* VZr2NbO8 in #82: r2SCAN electron effective mass m* 1.42 m0